Calculated properties

We ran HISS on Co3NiAl6 in Amm2 and found that its theoretical electronic band gap is 0.00 eV. We ran WC on W2Mn3Co in R-3m and found that its theoretical electronic band gap is 0.00 eV. We ran r2SCAN meta-GGA on CsK2Cu3C6 in C2/m and found that its theoretical electronic band gap is 1.93 eV. We ran r2SCAN+D3(BJ) on C7H5P in Pc and found that its theoretical electronic band gap is 2.95 eV. We ran r2SCAN meta-GGA on Al2SSe2 in Cc and found that its theoretical electronic band gap is 3.26 eV. We ran OFR2 on BaTiRuO6 in P-31m (pressure: 4.5 GPa) and found that its theoretical electronic band gap is 0.00 eV. We ran HSE06 hybrid DFT on HCl in I4mm (pressure: 1.5 GPa) and found that its theoretical electronic band gap is 6.42 eV. When Ga4NP2Sb in Pmm2 is calculated with v2-sregTM, the theoretical electronic band gap is 0.00 eV. When CaRuN3 in Cmcm is calculated with PBEsol+DMFT, the theoretical electronic band gap is 0.00 eV. When HfZrO4 in P4/nmm is calculated with LAK, the theoretical electronic band gap is 4.14 eV. We ran HSE06 hybrid DFT on Sn3Ge7Pb2 in Cm and found that its theoretical electronic band gap is 0.00 eV. When Li3CrO3H3 in R3 (with the lattice vectors of Li3MoO3H3) is calculated with DD-RSH-CAM, the theoretical electronic band gap is 4.30 eV. We ran GW (G0W0@PBEsol) on C8H2Cl4O4 in C2/m (pressure: 6 GPa) and found that its theoretical electronic band gap is 5.01 eV. When Co6PdGe4 in P3m1 is calculated with DFT (PBEsol), the theoretical electronic band gap is 0.00 eV. We ran HLE16 on KAlO2 in Pbca (+0.8% biaxial strain in the (001) plane) and found that its theoretical electronic band gap is 6.07 eV. We ran HSE06 hybrid DFT on TiS in P-6m2 ((11-20) plane strained biaxially by +1.6%) and found that its theoretical electronic band gap is 0.00 eV. When Ti6InBi in Pm-3 is calculated with AM05, the theoretical electronic band gap is 0.00 eV. We ran PBEsol+DMFT on ZrRhGa in P-62m and found that its theoretical electronic band gap is 0.00 eV. We ran HSEsol on BeHg4Te5 in I-4 and found that its theoretical electronic band gap is 0.54 eV. We ran r2SCAN+rVV10 on C14H24Si2 in C2/m (pressure: 0.5 GPa) and found that its theoretical electronic band gap is 4.77 eV. We ran AK13 on C2H6N10O2 in P-1 and found that its theoretical electronic band gap is 3.66 eV. When Cd2Pb3S3Se2 in R-3m (with the lattice vectors of Mg2Pb3S3Se2) is calculated with HSE06 hybrid DFT, the theoretical electronic band gap is 1.20 eV. When ScAg5As in P4/mmm ((001) plane strained biaxially by +1%) is calculated with r2SCAN meta-GGA, the theoretical electronic band gap is 0.00 eV. When BaSrAl4S8 in C222 ((100) plane strained biaxially by -1%) is calculated with HSE06 hybrid DFT, the theoretical electronic band gap is 4.87 eV. We ran PBEsol+DMFT on Mg3VO4 in Cmmm and found that its theoretical electronic band gap is 3.29 eV. When PbZrO3 in Amm2 (+1.5% [001] uniaxial strain) is calculated with DD-r2SCANH, the theoretical electronic band gap is 4.29 eV. We ran GW (G0W0@r2SCAN) on MgV2O5 in Cmcm (+3.38% [001]/[100] shear strain) and found that its theoretical electronic band gap is 3.12 eV. When Ga2Al4P5As in P3m1 ((0001) plane strained biaxially by -3%) is calculated with PBEsol+SOC, the theoretical electronic band gap is 0.72 eV. When W2Ru5 in R-3m ((0001) plane strained biaxially by +2.4%) is calculated with WC, the theoretical electronic band gap is 0.00 eV. When PN2Cl5 in P1 is calculated with HSE06+D3, the theoretical electronic band gap is 4.43 eV. When MnO in P6_3mc (with the lattice vectors of CdO) is calculated with DFT-LDA, the theoretical electronic band gap is 0.00 eV. Experiment gives unstrained MnO (Fm-3m) a band gap of 3.6 eV (298 K). We ran mTASK on AsS2 in C2/m (with the lattice vectors of SbS2) and found that its theoretical electronic band gap is 1.60 eV.